formula & space group & case & functional & remark & result \\
\hline
tetragonal (P42/nmc) HfO$_{2}$ doped with 18.8 at.% Ti (cation basis) & - & no applied stress, one SQS realization with cell contents Hf$_{26}$Ti$_{6}$O$_{64}$ & r²SCAN+rVV10 & the tetragonal cell is distorted, and is tetragonal only on average & mean Bader charge of Ti 2.35 e; mean Bader charge of Hf 2.73 e; mean Bader charge of O -1.33 e \\
fragmentation of gas-phase Mo(CO)2(N2)⁺ to N2⁺ and neutral Mo(CO)2 & - & - & ωB97M-V//ωB97X-D3(BJ) & not checked against measurements; unsure, as CCSD(T) disagrees; a ground state's spin is unsure & dissociation energy at 0 K 10.00 eV \\
amorphous InGaZnO4 (cooled at 3 K/ps) & - & In atom (with a share of the trapped electrons; neighbours O at 2.07, 2.15, 2.25 and 2.35 Å; nearest metal In at 2.80 Å; 2.66 Å from the defect) at interstitial H (charge -1; as a hydroxyl; nearest metals Ga at 2.4 Å, Ga at 2.5 Å, Zn at 2.5 Å, Ga at 2.6 Å and In at 2.7 Å) & LAK ΔSCF on r²SCAN geometries & not checked against measurements; a learned potential made the glass; metals trap two of the electrons, and in HSE06 such forms are almost never as stable as charge +1; includes a lasting rearrangement of the glass; without the cell's charged background, about 0.2 eV higher per unit of positive charge & core-level In 3d binding-energy shift (relative to its element's mean in the defect-free film) -0.34 eV \\
surface reaction CH$_{2}$NH$_{2}$_ads → CH$_{2}$NH_ads + H_ads on single-crystal Ru(10-15) & - & - & harmonic transition-state theory on r²SCAN+rVV10//rev-vdW-DF2 & the same calculation in rev-vdW-DF2 missed its lab check on barriers & log10 of the forward rate constant in s⁻¹ (200 °C) 3.5; log10 of the forward rate constant in s⁻¹ (300 °C) 5.2; log10 of the forward rate constant in s⁻¹ (400 °C) 6.4; log10 of the backward rate constant in s⁻¹ (300 °C, per site at unit coverages) 1.0 \\
ZrP & Fm-3m, cubic & - & r²SCAN + spin-orbit coupling & not checked against measurements & Fermi surface area summed over both spins 32.1 Å⁻²; mean Fermi velocity 8.67 ×10⁵ m/s; density of states at the Fermi level 0.455 states/(eV atom) \\
the gas-phase oxidative addition Ir(MeCp) + CH3CH2I → Ir(C2H5)(MeCp)I & - & - & PBE0-D3(BJ)//ωB97X-D3(BJ) & the same calculation in ωB97M-V missed its lab check on transition metals' reaction enthalpies; strong spin-orbit coupling is left out & reaction enthalpy at 298 K -387.9 kJ/mol \\
the reaction SiH2N(CH3)2* → SiHN(CH3)2* + H* on Sc/Si-terminated ScSi(010) (axes c < a < b) & - & - & rev-vdW-DF2 & not checked against measurements; the program warned about an electronic state & reaction energy (each species adsorbed separately) -0.22 eV \\
wz-BeO with a cation-site Zn concentration of 41.7% & - & no applied stress, one SQS realization with cell contents Be$_{28}$Zn$_{20}$O$_{48}$ & HSE06 & not checked against measurements & lattice constant a 2.925 Å; lattice constant c 4.718 Å \\
HfO$_{2}$ (amorphous, 6.7 surface OH per nm²) & - & surface Hf atom (bonded to 6 O, and to O of the adsorbate; 3.2 Å below the adsorbate-free surface's top heavy atom) beside intact adsorbed SiMe3(OEt), at a coverage of 0.84/nm² & r²SCAN+rVV10 & one small patch, and a learned potential made the glass & shortest bond length Hf-O 2.01 Å; longest bond length Hf-O 2.27 Å; bond length Hf-O (to the adsorbate) 2.42 Å \\
[Zn(C$_{2}$H$_{7}$NO)$_{2}$(H$_{2}$O)$_{2}$]2+ (solvent: water) & - & octahedral, singlet, ligand bound by 2 alcohol OH and 2 amine N, protonated at coordinated alcohol O ×2; ligand, in any protonation state: ethanolamine & ωB97M-V/SMD//B3LYP-D4 with no outer waters & - & lowest Wiberg bond order from Zn to the ligand's amine N 0.16; highest Wiberg bond order from Zn to the ligand's amine N 0.17; lowest Wiberg bond order from Zn to the ligand's alcohol OH 0.08; highest Wiberg bond order from Zn to the ligand's alcohol OH 0.09; Wiberg bond order from Zn to water 0.10 \\
YAG (Y3Al5O12) & Ia-3d & W on Y's site & HSE06 & - & distance from the W atom to its nearest neighbour, O (charge 0) 2.24 Å; displacement of the W atom from the lattice site (charge 0) 0.00 Å; distance from the W atom to its nearest neighbour, O (charge -1) 2.26 Å; displacement of the W atom from the lattice site (charge -1) 0.16 Å \\
gas-phase reaction SiH3(nBu) → SiH2 + butane & - & - & transition-state theory on r²SCAN-D4//PBE0-D3(BJ) & not checked against measurements & log10 of the high-pressure rate constant in s⁻¹ (200 °C) -16.6; log10 of the high-pressure rate constant in s⁻¹ (300 °C) -11.3; log10 of the high-pressure rate constant in s⁻¹ (400 °C) -7.6 \\
3C-SiC & F-43m, cubic & Ti at an interstitial site & HSE06 & a lower state may be missing; less sure for a partly filled d or f shell; this method missed its lab check & transition level above valence band (+1/0) 2.11 eV; transition level below conduction band (+1/0) 0.12 eV \\
Y,Ge-codoped m-ZrO$_{2}$ (P21/c), 6.25% Y and 3.12% Ge per cation site, compensating V_O on 1.56% of O sites & - & no applied stress, one SQS realization with cell contents Zr$_{29}$Y$_{2}$GeO$_{63}$ & HSE06 & - & mean static permittivity (at fixed strain) 19.1; lowest principal static permittivity (at fixed strain) 16.4; middle principal static permittivity (at fixed strain) 19.6; highest principal static permittivity (at fixed strain) 21.1 \\
amorphous SiO2 with 4.1 F per nm² & - & surface O atom (bonded to Si, and to C of the adsorbate; 1.1 Å below the adsorbate-free surface's top heavy atom) beside reacted MeCHO (inserted into a surface Si-O bond), coverage 0.69 per nm² & PBEsol ΔSCF on r²SCAN+rVV10 geometries & its lab check passed, but had no case like this; one small patch, and a learned potential made the glass; the surface is metastable, as it has a lower form; other products may be lower & core-level O 1s binding energy (from the vacuum level of the adsorbate-free surface, calibrated to one measured line) 538.55 eV; core-level O 1s binding-energy shift (relative to the substrate's own line) -0.23 eV \\
surface reaction CH$_{3}$N_ads → CH$_{3}$_ads + N_ads on single-crystal Co(0001) & - & - & harmonic transition-state theory on RPBE//rev-vdW-DF2 & - & log10 of the forward rate constant in s⁻¹ (200 °C) -3.9; log10 of the forward rate constant in s⁻¹ (300 °C) -0.9; log10 of the forward rate constant in s⁻¹ (400 °C) 1.2; log10 of the backward rate constant in s⁻¹ (300 °C, per site at unit coverages) 1.9 \\
stepped silicon (001)-(2×1) surface, rebonded SB edge structure, all other surface sites capped by H & - & reaction Cl* + H* → HCl(g) (recombinative desorption) at the two atoms of the upper terrace's last dimer (Si-Cl and Si-H), surface cell area 4.73 nm² & rev-vdW-DF2//r²SCAN+rVV10 & not checked against measurements; a bare dimer is flat rather than buckled in some state & reaction energy (to the separated products) 2.74 eV; reaction energy (to the adsorbed products, before desorption) 2.46 eV; desorption energy of the gaseous product 0.28 eV \\
gaseous [InMe3]2 & - & - & PBE0-D3(BJ) & - & dipole moment 0.01 D; HOMO energy -7.14 eV; calculated HOMO-LUMO gap 6.60 eV; zero-point energy 558.4 kJ/mol; standard entropy at 298 K 581 J/(mol K); harmonic wavenumber of the strongest infrared band 572 cm-1 \\
silicon dangling bond with three oxygen back bonds near the interface between SiO$_{2}$ and Si(001) (model 4) & - & 3.8 Å from interface 1 on the amorphous SiO$_{2}$ side & HISS & one site in one model; the same calculation in HSE06 missed its lab check & effective correlation energy U (charge 0) 1.08 eV \\
cyclo[C(CH2CH3)CH2CH2CH2CH] adsorbed on Al/Ir-terminated IrAl(110) & - & - & optB88-vdW//rev-vdW-DF2 & the same calculation in rev-vdW-DF2 missed its lab check on binding energies & harmonic free energy of adsorption at 10 Pa (200 °C) 0.21 eV; harmonic free energy of adsorption at 10 Pa (300 °C) 0.50 eV; harmonic free energy of adsorption at 10 Pa (400 °C) 0.78 eV \\
gas-phase dissociation n-C5H12 → nPr + C2H5 & - & parent molecule: pentane & PBE0-D3(BJ)//ωB97X-D3(BJ) & not checked against measurements & bond dissociation energy at 0 K 3.57 eV \\
amorphous In-Ga-Zn-O (In:Ga:Zn = 2:1:1) & - & Ga atom (with a share of the trapped electrons; neighbours O at 1.82, 1.83 and 1.91 Å; nearest metal Ga at 2.48 Å; 3.33 Å from the defect) at an O vacancy holding one H (charge -1; as H on metal; the missing O was bonded to 1 In, 1 Ga and 1 Zn; nearest metals Zn at 1.9 Å, In at 2.2 Å, Ga at 2.4 Å, Ga at 3.0 Å and Ga at 3.4 Å) & LAK ΔSCF on r²SCAN geometries & not checked against measurements; a learned potential made the glass; metals trap two of the electrons, and in HSE06 such forms are almost never as stable as charge +1; includes a lasting rearrangement of the glass; without the cell's charged background, about 0.2 eV higher per unit of positive charge & core-level Ga 2p binding-energy shift (relative to its element's mean in the defect-free film) -0.66 eV \\
bare Mo(110) & - & ordered monolayer of the carboxylic acid C5H10O2 (R-COOH → RCOO* + ½ H2, R = butyl), 4.77 molecules per nm², 1 per cell & r²SCAN+rVV10 on rev-vdW-DF2 geometries & this kind of calculation missed its lab check; such changes were mostly too negative; a carboxylate has bent over, and binds through its carbon too & change in work function on coating -0.94 eV \\
two H at a single O vacancy site in amorphous Ga Zn oxide with Ga and Zn in the atomic ratio 5:1 & - & - & HSE06 (relaxed in HSE06) & a learned potential made the glass; not checked against measurements & standard deviation over sites of the reaction energy per H of filling the vacancy from H2 gas (charge 0 when empty and 0 when filled, Fermi level at the conduction band minimum) 0.30 eV; standard deviation over sites of the reaction energy per H of filling the vacancy from H2 gas (charge +2 when empty and 0 when filled, Fermi level at the conduction band minimum) 0.31 eV \\